Q: What does PET-MAD-S 1.6 (machine-learned potential) give for cubic ordered Al$_{0.75}$Ga$_{0.25}$P (P$\bar{4}$3m)?
A: The energy of mixing from AlP and GaP in the F-43m structure is 0.633 meV/atom.